* monoclinic HfO₂, interstitial carbon atom, net magnetization 0 μB (q = +4), 1 μB (q = +3), metastable geometry for q = +4: r2SCAN (remark: one charge is never the lowest (negative U); such values missed their lab check) E_rel (q = +4, from the q = +3 geometry) 2.03 eV, Huang-Rhys parameter for charge state +4, from the relaxed geometry of charge state +3 49, effective vibrational quantum ħΩ at charge +4 along the generalized coordinate Q between charge states +4 and +3 38 meV, E_rel (q = +3, from the q = +4 geometry) 1.91 eV, Huang-Rhys parameter for charge state +3, from the relaxed geometry of charge state +4 39, effective vibrational quantum ħΩ at charge +3 along the generalized coordinate Q between charge states +4 and +3 45 meV